Simulation summary

Within r²SCAN on HSE06 geometries, Ga_Al–O_i in α-Al2O3 (charge +1, spin 1/2, about C1 symmetry, nucleus: Al with 6 O at 1.76 to 1.96 Å, 1.77 Å from the atom with the most spin) is found to have a ²⁷Al quadrupolar coupling constant of -11.2 MHz and a site spin magnetisation (Voronoi-cell integration) of -0.003 electrons. The band of the bend of OH bonded to Si (the lower in wavenumber of 2 such; one mode per cell) at the reacting site after the step Hf-O-H* + InMe3 → Hf-O-InMe2* + CH4 (earlier: HfCl4 binds at O-H and loses Cl as HCl, then H2O replaces the grafted group's Cl with OH, releasing HCl (three times)) on α-cristobalite SiO2(101) with 4.9 single silanols per nm² (1.6 nm² cell) was studied in r²SCAN+rVV10 (remark: the product may have lower forms), where its contribution of the assigned motion to the band equals 59 %. the reaction Al(CH3CH(CH2)CH3)(Cp)* → Al(Cp)* + CH3CH(CH2)CH3* on Al-terminated D023-ZrAl3(110) was studied in rev-vdW-DF2 (remark: this method missed its lab check; no saddle, as the path falls straight to the products), where its energy of the highest point on the proposed path relative to the adsorbed reactant equals 0.05 eV. Within r2SCAN, interstitial fluorine in amorphous indium gallium zinc oxide (In:Ga:Zn = 3:1:2) (site where it relaxes to a fluoride ion in the -1 charge state, d(F–In) = 2.27, 2.28, 2.44 Å, EF = EC, μ_F = ½E(F2)) (remark: a learned potential made the glass; not checked against measurements; one site in one model; includes a lasting rearrangement of the glass) is found to have an E_f (q = -1) of -2.93 eV. Ni(CO)3 adsorbed on Al/Ni-terminated NiAl(110) precovered with 12.8 Al per nm² (0.94 nm² cell) was studied in optB88-vdW//rev-vdW-DF2 (remark: the same calculation in rev-vdW-DF2 missed its lab check on clean surfaces; the surface itself rearranges), where its formation energy relative to Ni(s), CH4(g), H2O(g) and H2(g) equals 4.65 eV and its adsorption energy penalty vs. the clean surface (positive = weaker binding) equals 0.35 eV. Within HSE06, an adatom of N on free-standing monolayer ZrNCl (β) (remark: a further charge may be stable) is found to have a q_max (stable charge states) of 1 e and a smallest stable q (signed) of 0.00 e. The band of the Zr-O stretch of O bonded to Mo and Zr (one mode per cell) at the reacting site after the step O-H* + MoO2Cl2 → O-MoO2Cl* + HCl on hydroxylated m-ZrO2(001) with 7.5 bridging OH/nm² (slab model with a cell area of 1.1 nm²) was studied in PBEsol (remark: the product may have lower forms), where its mean bond distance of the stretching bonds equals 2.295 Å. A neutral S atom on Ge's site in 2×2 adatom structure of clean Ge(111) (1.66 nm² simulation cell) was studied in HSE06-D3(BJ)//r²SCAN+rVV10 (remark: r2SCAN+rVV10 missed its lab check; includes a rearrangement of the surface), where its E_seg, 6th atomic layer → surface-layer site below an adatom, negative if favorable equals -1.93 eV and its total-energy difference E_2nd layer − E_6th layer equals -1.98 eV. the reaction of H3PO4 with In(OH)2(H2O)–NH2 (model compound for InN) that cleaves the In–N linkage in aqueous solution (3 added explicit waters, c(etchant) = 1 mol/L, via initial addition of the new group to the metal) was studied in LC-ωPBE-D3(BJ)/SMD//B3LYP-D4 (remark: this method missed its lab check; includes the metal's uptake of water; the metal may hold too few waters), where its Gibbs free energy of association of the separated reactants into the reactant complex at 25 °C equals -55.1 kJ/mol, its G(first intermediate) − G(separated reactants) at 25 °C (intermediate with the bond intact and a new non-water group on the metal) equals -70.2 kJ/mol, its ΔG_TS2 relative to the free reactants (In-O bond forming, T = 25 °C) equals -49.9 kJ/mol, its ΔG(IM2) relative to isolated reactants (bond unbroken, new metal-bound group other than H₂O, T = 25 °C) equals -64.2 kJ/mol and its TS3 free energy vs. free reactants (In-N bond rupture, 25 °C) equals -10.9 kJ/mol. MgZnO2 in space group Pmc2₁ with 3.12% Ga substitution on the Mg sublattice, 6.6×10²⁰ cm⁻³ (ordered alloy, neutral dopants in a periodic supercell, undoped r2SCAN lattice parameters, without SOC) was studied in r2SCAN (remark: the same calculation in HSE06 missed its lab check), where its calculated doping-induced change in the separation of the host-like conduction and valence band edges equals -0.083 eV. Zn-doped wurtzite BeO with Zn on 8.33% of cation sites (zero external stress, single Be44Zn4O48 SQS cell, concerted ferroelectric switching via layered hexagonal geometry) was studied in r²SCAN+rVV10, where its spontaneous polarisation along c, taken as half the switched charge equals 119.6 μC cm⁻², its average anion displacement during polarization switching, measured against the cations equals 1.082 Å and its effective charge of an anion over its travel equals -1.98 e. The point defect Ir_In in bixbyite In2O3 (charge +2, spin 1, on the In site with 6 O at a mean 2.18 Å, about Ci symmetry, nucleus: In with 6 O at 2.10 to 2.37 Å, 3.37 Å from the atom with the most spin, mean of 2 alike) was studied in DD-PBE0 on HSE06 geometries (remark: the isotropic part lacks core polarization), where its indium-115 isotropic HFC constant equals 40.0 MHz and its ¹¹⁵In dipolar hyperfine coupling T (A∥ = A_iso + 2T) equals 4.09 MHz. Within rev-vdW-DF2 on r²SCAN+rVV10 geometries, one Ar atom in glassy Na2Si2O5 (deepest energy well in a single cell, centered 2.82 Å from the closest atom of the undisturbed matrix, with a closest contact of 2.89 Å between Ar and Na) (remark: not checked against measurements; a learned potential made the glass) is found to have an energy of solution from the gas phase (negative if energetically favourable) of 0.03 eV. Within PBEsol, the band of the Si-Si stretch of SiH2 bonded to C and Si (mixed with the motion of the slab's own bonds; one mode per cell) at the reacting site after the step SiH3CH3(g) → SiH2CH3* + H* (at the two atoms of one dimer (bare Si and bare Si)) on Si0.25Ge0.75(001)-2×1 (clean) (slab model with a cell area of 2.5 nm²) (remark: the product may have lower forms) is found to have a mean bond distance of the stretching bonds of 2.344 Å. An O atom (bonded to 2 In, 1 Ga and 1 Zn; 2.96 Å from the defect) at an O vacancy (charge 0; the missing O was bonded to 2 Ga and 1 Zn; nearest metals Ga at 1.3 Å, Zn at 1.9 Å, Ga at 2.7 Å, Zn at 2.8 Å and In at 3.4 Å) in a-In–Ga–Zn–O with cation ratio In:Ga:Zn = 2:1:2 was studied in r2SCAN (remark: such values missed their lab check; a learned potential made the glass; includes a lasting rearrangement of the glass), where its NQCC C_Q for ¹⁷O equals 2.36 MHz and its η (EFG) equals 0.75. Within r2SCAN, ordered Sc-for-Ti substitution (1 per 8 Ti sites) in TiN (space group Fm-3m) (neutral Ti7ScN8 cell of symmetry Fm-3m, in tension along [100], other stresses relaxed) is found to have a lateral strain ε_lat parallel to [010] at 1% axial extension of -0.2 %, a lateral strain ε_lat parallel to [010] at 2.5% axial extension of -0.4 %, a lateral strain ε_lat parallel to [010] at 5% axial extension of -0.8 %, a lateral strain ε_lat parallel to [010] at 7.5% axial extension of -1.2 %, a lateral strain ε_lat parallel to [010] at 10% axial extension of -1.5 % and a lateral strain ε_lat parallel to [010] at 12.5% axial extension of -1.8 %. Within r²SCAN-D4//ωB97X-D3(BJ), the gas-phase ion-pair formation e⁻ + Ru(NH2)(hfac)(CO)2 → Ru(NH2)(hfac)(CO)⁻ + CO⁺ + e⁻ (hfac: hexafluoroacetylacetonato) (remark: not checked against measurements) is found to have a thermochemical onset at 0 K of 13.17 eV. An ordered monolayer of the phosphonic acid C6H2F5O3P (R-PO(OH)2 → RPO3H* + H*, R = pentafluorophenyl, H* on a surface anion) on uncovered (10-10) surface of hexagonal wurtzite-type ZnO (areal density 2.39 nm⁻², 2-molecule supercell) was studied in rev-vdW-DF2 (remark: this kind of calculation missed its lab check; protons moved, so the layer isn't quite the equation's product), where its height of the monolayer's topmost atom above that of the uncoated surface, excluding hydrogen atoms equals 6.9 Å. In_Sn–Nb_Sn in rutile SnO2 (space group P4_2/mnm) (charge +1, spin 1/2, about Cs symmetry, nucleus: O with 2 Sn at 2.16 to 2.18 Å and 1 In at 2.28 Å, with the most spin) was studied in HSE06, where its isotropic hyperfine interaction with the oxygen-17 nucleus equals -51.8 MHz, its axial component of the ¹⁷O hyperfine tensor, (A∥ − A_iso)/2 equals -131 MHz, its ¹⁷O CQ equals -13.5 MHz, its quadrupole asymmetry parameter equals 0.27, its site spin magnetisation (Voronoi-cell integration) equals 0.897 electrons and its atomic s spin population ρs (PAW sphere) equals 0.013 electrons. The point defect Fe_Mg in MgO (space group Fm-3m) (total magnetization (μB): 4 for q = +2, 5 for q = +1) was studied in HSE06 (remark: from an extrapolated curve; such values missed their lab check), where its energy released on relaxing charge state +2 from the equilibrium geometry of charge state +1 to its own equals 1.19 eV and its Huang–Rhys S of the final charge state +2 after a vertical transition at the geometry of charge state +1 equals 18. Within RPBE on rescaled r²SCAN geometries, a free-standing 0.85 nm thick (110) film of OsAl (space group Pm-3m) (4 atomic layers) (remark: this method missed its lab check on elements' work functions) is found to have a work function of 4.72 eV. ZrO2 (polar orthorhombic Pca2₁) doped with Pr on 12.5% of the cation sublattice and charge-balanced by vacancies on 3.12% of O sites (σ = 0, single SQS configuration, Zr28Pr4O62) was studied in PBEsol (remark: the polar phase is strongly distorted), where its average low-frequency dielectric constant at constant strain equals 31.9, its static dielectric tensor component ε11 at fixed strain, with 1 along the long axis a equals 24.5, its constant-strain static dielectric constant, b-axis component equals 32.8 and its static relative permittivity εr along the polar c-axis at constant strain equals 38.4. An O atom (bonded to 3 Ga; 3.04 Å from the defect) at an O vacancy (charge +2; the missing O was bonded to 3 Ga; nearest metals Ga at 1.9 Å, Ga at 1.9 Å, Ga at 2.0 Å, Ga at 3.5 Å and Ga at 3.6 Å) in amorphous indium-gallium oxide (1:5 In:Ga) was studied in r2SCAN (remark: such values missed their lab check; a learned potential made the glass), where its NQCC C_Q for ¹⁷O equals 4.41 MHz and its η (EFG) equals 0.84. Mo GB diffusion in fcc Rh (along the Σ3(111)[1-10] STGB) was studied in r2SCAN (remark: this method missed its lab check), where its solute segregation energy from the preferred site in bulk rhodium (negative for binding) equals -0.06 eV. Within r2SCAN, Si3Ge (P-4m2) with a substitutional Zn concentration of 7.5×10²⁰/cm³ (6.25% of Ge lattice sites) (ordered alloy, neutral dopants in a periodic supercell, undoped r2SCAN lattice parameters) (remark: the same calculation in HSE06 missed its lab check) is found to have a Δm*_opt/m*_opt due to SOC (undoped host, rigid bands, same p) of 2 %. Within r²SCAN on HSE06 geometries, Be_C–Sn_C in C (space group Fd-3m) (charge +1, spin 1/2, about Cs symmetry, nucleus: C with 4 C at 1.52 to 1.56 Å, 1.52 Å from the atom with the most spin, mean of 2 alike) is found to have a site spin magnetisation (Voronoi-cell integration) of 0.013 electrons. Within r²SCAN+rVV10, a free-standing (111) film of 5 cation layers cut from polar orthorhombic (Pca21) HfO2 (polar axis c, with 4 × (O replaced by 2 F) on each face per 45 Å² cell) (remark: not checked against measurements) is found to have a vacuum level offset ΔE_vac (positive polar face minus negative polar face) of -0.51 eV and a change in ionization potential relative to the bare film (from the bulk VBM, averaged over both surfaces) of 1.43 eV. N_As–S_As in zinc blende GaAs (space group F-43m) (charge state +1, Cs symmetry) was studied in RPBE at r²SCAN's lattice (remark: the cell may be too small), where its mean bond length d_N–Ga from the defect N to its 4 nearest Ga atoms (64-atom host supercell, 1×1×1 k-mesh) equals 2.082 Å and its mean bond length d_S–Ga from the defect S to its 3 nearest Ga atoms (64-atom host supercell, 1×1×1 k-mesh) equals 2.474 Å. A surface O atom (bonded to 2 Ti, and to O of the adsorbate; 2.0 Å below the adsorbate-free surface's top heavy atom) beside adsorbed atomic O on anatase TiO2(001) hydroxylated to 4.7 terminal OH groups/nm² (0.78 nm⁻² coverage) was studied in r²SCAN+rVV10 (remark: the real surface's full reconstruction is left out; a bond of the surface opens), where its shortest O–Ti bond equals 2.08 Å, its largest bonded O–Ti distance equals 2.18 Å and its O–O_ads bond length equals 1.47 Å. An O atom (neighbours Ga at 1.85 Å (which has 5 O), In at 2.11 Å (6 O), In at 2.20 Å (6 O)) in amorphous In-Ga-Zn oxide (In:Ga:Zn = 3:2:1) (defect-free, quenched sample 7, 1 eV broadening, energy scale calibrated to ZnO's measured peak) was studied in LAK with a full core hole on r²SCAN geometries (remark: not checked against measurements; a learned potential made the glass), where its O K-edge absorption intensity at the top of peak 1 of 3 (as a cross section) equals 0.80 Mb, its X-ray absorption cross-section σ at the 2nd of 3 O K-edge peaks equals 0.69 Mb and its O K-edge XANES intensity at the top of peak 3 of 3 (as a cross section) equals 0.74 Mb. Within r²SCAN ΔSCF on HSE06 geometries, a Si atom (bonded to 4 Si at 2.33 to 2.35 Å; 2.6 Å from the defect's centre; 6.4 Å into the Si from the other interface) at interstitial H (charge -1; 8.9 Å into the Si from the interface) in a stack of SiO2 on (001)-oriented Si (remark: atoms' shifts narrowly missed their lab check; one small model of the interface; the frozen core made Si's shifts 12% too large in test molecules) is found to have a Si 2p chemical shift relative to the same atom in the absence of the defect of -0.58 eV. Within HISS, V_O near an interface of ZrO2/SiO2/Si(001) (1.7 Å on the a-SiO2 side of interface 3, the second one between SiO2 and ZrO2, site bonded to 2 Si atoms) (remark: one site in one model; a metastable level in HSE06; includes a wider rearrangement of the stack; not converged with the cell's size; the same calculation in HSE06 missed its lab check) is found to have an Et − Ev (+2/+1), Si of 1.36 eV.